DFT results

Task: estimate the ωB97X-D3(BJ) result for gaseous WBr2⁻ (sextet, anion of: tungsten dibromide) (remark: a ground state's spin is unsure).
Answer: Hirshfeld charge of the tungsten atom -0.11 e, per-atom Br Hirshfeld charge -0.45 e, Hirshfeld ρs(W) 4.64 and spin population (Hirshfeld) of each bromine atom 0.18

Q: What does ωB97M-V//ωB97X-D3(BJ) give for gaseous La(SiH3)3 (name: tris(silyl)lanthanum) (remark: not checked against measurements)?
A: The vertical IP is 8.19 eV, the IE_ad (rearranged cation structure) is 5.86 eV, the vertical electron affinity is 1.43 eV, the electron affinity (adiabatic) is 1.67 eV and the VDE (anion) is 1.71 eV.

Q: What does transition-state theory on ωB97M-V//r²SCAN+rVV10 give for the reaction N2(g) → N2* (addition to dangling bonds; one N atom bonds to each site) at an atom of a step's edge and a top atom bonded to it (bare Si and bare C) on 4H-SiC(000-1) with single-bilayer steps and hydrogen passivation everywhere but the reaction site (lateral cell area of 2.62 nm²) (remark: r2SCAN+rVV10 missed its lab check on barriers)?
A: The log10 r (r in s⁻¹ per free site), from the gas phase at 1 Torr and 1100 °C is -3.2, the log10 r (r in s⁻¹ per free site), from the gas phase at 1 Torr and 1350 °C is -2.3 and the log10 r (r in s⁻¹ per free site), from the gas phase at 1 Torr and 1600 °C is -1.7.

Task: estimate the CCSD(T)//ωB97X-D3(BJ) result for the gas-phase dissociative electron attachment e⁻ + CoS → Co⁻ + S (remark: not checked against measurements).
Answer: thermochemical onset at 0 K 2.76 eV

Q: What does DFT (r2SCAN) give for an isolated 0.43 nm thick (110) slab of Mo3Si (Pm-3n, No. 223) (atomic layers: 5, termination: Si on both faces)?
A: The Fermi-level DOS per atom is 0.658 states/(eV atom).

Q: What does optB88-vdW//r²SCAN+rVV10 give for the reaction HfCl4 → HfCl3* + Cl* at a full inhibitor layer of CF3COOH (bound by CF3COOH → C2O2F3* + ½ H2; 6.1 per nm²) on Cu (111), bare (slab cell with a surface area of 1.48 nm²) (remark: not checked against measurements; the inhibitors move aside, over an unknown barrier)?
A: The reaction energy from the separated reactants to the adsorbed products is -0.18 eV.

Task: estimate the RPA@PBEsol//r²SCAN+rVV10 result for SiMe3Cl adsorbed on α-quartz SiO2(0001) with 9.7 geminal silanols per nm² (molecular adsorption, coverage 0.70 nm⁻²) (remark: not checked against measurements).
Answer: adsorption energy (negative if bound) -0.25 eV

Q: What does r²SCAN with spin–orbit coupling give for Y3Os (Pnma) (r2SCAN structure, axes c < a < b)?
A: The ⟨vF⟩ is 2.02 ×10⁵ m/s.

Task: estimate the HSE06 (partly with r²SCAN force constants) + Boltzmann transport (3- and 4-phonon and isotope scattering) result for α-Ge (remark: only informally compared with measurements).
Answer: kL (T = 300 K, boundary scattering length 20 nm) 8.83 W m-1 K-1, kL (T = 300 K, boundary scattering length 100 nm) 20.6 W m-1 K-1 and kL (T = 300 K, boundary scattering length 1000 nm) 39.7 W m-1 K-1

Q: What does LAK on r²SCAN geometries give for an O atom (bonded to 1 In and 2 Zn; 2.91 Å from the defect) at interstitial H (charge -1; as H on metal; nearest metals Ga at 1.7 Å, Zn at 1.7 Å, Zn at 3.4 Å, In at 3.6 Å and Zn at 3.6 Å) in low-density amorphous InGaZnO4 (4.75 g/cm³) (remark: such values missed their lab check; a learned potential made the glass; usually not the lowest form at this charge)?
A: The oxygen-17 quadrupolar coupling C_Q is 4.49 MHz.

Q: What does DFT (r2SCAN) give for the 11 O atoms (those within 4 Å of the defect) at an O vacancy (charge +2; the missing O was bonded to 4 In; nearest metals In at 2.5 Å, In at 2.6 Å, In at 2.6 Å, In at 2.8 Å and In at 3.3 Å) in In2O3 (amorphous) (remark: not checked against measurements; a learned potential made the glass; without the cell's charged background, about 0.2 eV higher per unit of positive charge)?
A: The initial-state ⟨EB(defect) − EB(no defect)⟩ for the O 1s level of the same atoms is 0.14 eV.

Q: What does r²SCAN-D4/SMD//B3LYP-D4 with no outer waters give for the aqueous conversion of [Ba(C2H3O2)(H2O)7]⁺ (distorted dodecahedral, singlet, ligand bound by 1 carboxyl O) to [Ba(C2H3O2)(H2O)5]⁺ (pentagonal bipyramidal, singlet, ligand bound by 2 carboxyl O) (balanced by liquid water; ligand, in any protonation state: acetate) (remark: not checked against measurements)?
A: The standard Gibbs energy change (ΔG°, 25 °C) is 1.7 kJ mol⁻¹.

Q: What does one-shot HSE06 on r²SCAN+rVV10 orbitals and geometries give for a freestanding anatase (I41/amd) TiO2 (101) slab with 4 cation layers (clean slab) (remark: not checked against measurements; these methods wrongly put other TiO2 phases below rutile)?
A: The total energy referenced to the bulk rutile structure (space group P42/mnm) is 83.2 meV per cation and the E_bulk(parent crystal) − E_bulk(rutile, P42/mnm) is -90.5 meV per cation.

Task: estimate the RPBE//rev-vdW-DF2 result for the (213) surface of VAl3 (I4/mmm) (outer planes as cut: Al/Al/V/Al at depths of 0.0/0.4/0.7/1.1 Å, axes: 3.8 × 3.8 × 8.3 Å) (remark: not checked against measurements).
Answer: WF 4.0 eV

Task: estimate the DD-PBE0 on r²SCAN+rVV10 geometries result for Sc/V co-substituted rutile TiO2 (1 Sc and 1 V per 8 f.u., each replacing one Ti) (lowest-energy configuration found, zero stress, space group P1) (remark: not checked against measurements).
Answer: calculated bandgap energy 3.0 eV

Task: estimate the RPBE on rescaled r²SCAN geometries result for an isolated 1.07 nm thick (0001) slab of Ru (P6_3/mmc, No. 194) (5 layers of atoms, upper face decorated with ordered nitrogen adatoms (7.9 nm⁻²), J ∥ [11-20], T = 300 K) (remark: not checked against measurements).
Answer: ballistic-limit G/W 17.0 G₀/nm, specific ballistic conductance Gb/A 1.22 ×10¹⁵ S/m², ballistic conductance per area normalized to the bulk value 0.851, fraction of bulk conductivity at the same constant scattering time 0.568 and G_bal/G_bal,clean along the same crystal direction 0.702

Q: What does RPBE on rescaled rev-vdW-DF2 geometries give for a single Br dopant replacing a host atom 4.6 Å under the W(100) surface (remark: the same calculation in rev-vdW-DF2 missed its lab check on pure metals; run without spin, though it may be magnetic)?
A: The E_f(Br_W) vs. HBr(g) − 0.5 H2(g) and solid W is 5.96 eV.

Q: What does r²SCAN+rVV10 give for Si(nPr)Cl3 adsorbed on hydroxylated monoclinic HfO2(-111), with 2.3 terminal OH and 2.3 bridging OH per nm² (molecular adsorption, coverage 0.76 nm⁻²) (remark: at best metastable, as a reacted form is lower in r2SCAN+rVV10)?
A: The deformation energy of the surface is 1.36 eV, the adsorbate contribution to the deformation energy is 2.88 eV, the interaction energy between the distorted adsorbate and distorted surface is -5.66 eV and the nonlocal dispersion component of E_ads is -0.55 eV.

Q: What does r²SCAN+rVV10 give for single K atom on freestanding 1H-MoS2 monolayer with one S vacancy in the top S layer (where the adatom comes to rest after approaching the upper face)?
A: The K Bader charge is 0.88 e, the Hirshfeld magnetic moment of K is 0.01 μB, the total spin magnetic moment is 1 μB, the shortest K–S interatomic distance is 3.43 Å and the shortest K–Mo interatomic distance is 3.72 Å.

Q: What does harmonic transition-state theory on r²SCAN+rVV10//rev-vdW-DF2 give for the reaction SiBr2Cl* → SiBr2* + Cl* on Si-terminated ZrSi2(021) (axes c < a < b) (remark: the same calculation in rev-vdW-DF2 missed its lab check on barriers; the saddle has no imaginary mode on a rigid slab; the surface itself rearranges)?
A: The log10(kf/s⁻¹) at 200 °C is 6.1, the log10(kf/s⁻¹) at 300 °C is 7.2, the log10(kf/s⁻¹) at 400 °C is 8.0 and the log10 of the reverse rate coefficient in s⁻¹ per surface site at 300 °C, for unit coverages of the reacting species is 0.5.

Task: estimate the scalar-relativistic MP2 result for a two-atom system of uncharged Na and Ca in free space (lowest state identified, atoms colliding head-on, vs. initial relative kinetic energy) (remark: not checked against measurements).
Answer: internuclear separation at closest approach for E = 1 eV 2.565 Å, internuclear separation at closest approach for E = 3 eV 2.075 Å, internuclear separation at closest approach for E = 10 eV 1.546 Å, internuclear separation at closest approach for E = 30 eV 1.215 Å, internuclear separation at closest approach for E = 100 eV 0.866 Å and internuclear separation at closest approach for E = 300 eV 0.610 Å

Task: estimate the LAK result for interstitial H in a stack of amorphous SiO2 between Mo(110) electrodes with 1.8 more O per nm² (4.9 Å from the electrode's outer plane at interface 1, in the amorphous SiO2, 8.9×10¹³ per cm²) (remark: one site in one model).
Answer: number of electrons the electrode gains from the defect, from Bader analysis -0.30 and Bader partial charge of H 0.65 e

Task: estimate the DFT (r2SCAN) result for the shifted (110) antiphase boundary in InSb (F-43m, No. 216) (translated along the interface relative to the ideal geometry) (remark: not checked against measurements).
Answer: fault energy per unit area 417 mJ/m²

Task: estimate the DFT (r2SCAN) result for a Ga dangling bond (backed by two Sb and one O) with added H near the interface of Al2O3 on Ga-terminated GaSb(001) (0.0 Å below interface 1 on the GaSb side, top Al2O3/cation-terminated GaSb(001) interface) (remark: one site in one model; shallow levels aren't counted; a lower structure may be missing).
Answer: q (E_VBM ≤ EF ≤ E_CBM, GaSb) 0.00 e

Task: estimate the hybrid DFT (HSE06) result for hydrogen in an interstitial position paired with aluminum at the silicon position in sinoite (Si2N2O) (charge -1, spin 1/2, about C1 symmetry, nucleus: O with 2 Si at 1.61 to 1.63 Å, 2.46 Å from the atom with the most spin) (remark: this charge is never the stable one).
Answer: PAW-sphere p spin population of the atom 0.015 electrons

Q: What does optB88-vdW//rev-vdW-DF2 give for H loss from cyclic C(CH2CH3)CH2CH2CH2CH2* to cyclic C(CH2CH3)CH2CH2CH2CH* and adsorbed H on Si-terminated NiSi2(111) (remark: the same calculation in rev-vdW-DF2 missed its lab check)?
A: The Ea from the adsorbed reactant is 1.47 eV.

Task: estimate the HISS result for interstitial O2 in an amorphous In–Ga–Zn oxide with atomic ratio In:Ga:Zn = 1:4:1 (site by a void, relaxed structure for q = 0: triplet O2, zero metal coordination on each O) (remark: a learned potential made the glass; not checked against measurements, and a related check on crystals missed; one site in one model).
Answer: charge-state transition level (0/-2) under the CBM 1.13 eV, charge-state transition level (0/-1) under the CBM 1.41 eV and charge-state transition level (-1/-2) under the CBM 0.86 eV

Q: What does hybrid DFT (HSE06) give for copper at the silicon position in zinc-blende SiGe (F-43m, No. 216) (alloy with ordered site occupancies, energetically preferred defect structure taken separately for each charge) (remark: the spin is unsure; it may have changed its form; not checked against measurements)?
A: The thermodynamic transition level (-1/-2) relative to the valence band maximum, uniaxial stress along [110] giving -1% strain, energetically preferred orientation is 0.646 eV.

Task: estimate the DD-r²SCAN result for the boron self-interstitial in BN (F-43m, No. 216) (global-minimum configuration found for each charge state) (remark: not checked against measurements).
Answer: relaxation volume for q = +3, EF at the VBM 7.9 Å³, relaxation volume ΔV_rel of the +3 charge state, Fermi energy at the conduction band edge 9.7 Å³, rate of change of the formation energy with equibiaxial tensile strain in (001), charge +3, Fermi level at the top of the valence band -317 meV/% and strain derivative of the defect formation energy under uniaxial tension along [110], charge state +3, Fermi level at the VBM -160 meV/%

Task: estimate the LAK result for ScOs2 (P6_3/mmc, No. 194) (remark: not checked against measurements).
Answer: specific Sharvin conductance, (0001) plane 0.930 ×10¹⁵ S/m², specific Sharvin conductance, (10-10) plane 0.466 ×10¹⁵ S/m², specific Sharvin conductance, (11-20) plane 0.475 ×10¹⁵ S/m², specific Sharvin conductance, (10-11) plane 0.660 ×10¹⁵ S/m² and mean ballistic G/A, averaged over all planes 0.686 ×10¹⁵ S/m²

Q: What does r²SCAN+rVV10 give for a surface Zn atom (bonded to 3 O, and to N of the adsorbate; 1.1 Å below the adsorbate-free surface's top heavy atom) beside the adsorbed product of the step OH* + aniline → NHPh* + H2O on hydroxylated wurtzite ZnO(0001) (5.6 bridging OH/nm²) (adsorbed at an areal density of 0.92/nm²) (remark: the slab has an unscreened polarization field; the product may have lower forms)?
A: The d_min(Zn–O) is 2.01 Å, the maximum bond distance r_max(Zn–O) is 2.04 Å and the surface–adsorbate Zn–N bond length is 1.95 Å.

Task: estimate the ωB97X-D3(BJ) result for gaseous MoH2F2⁺ (doublet, rearranged, cation of: difluorodihydridomolybdenum).
Answer: Hirshfeld charge of the molybdenum atom 1.07 e, per-atom H Hirshfeld charge 0.08 e, per-atom F Hirshfeld charge -0.11 e, Hirshfeld ρs(Mo) 0.98, spin population (Hirshfeld) of each hydrogen atom 0.01 and spin population (Hirshfeld) of each fluorine atom 0.00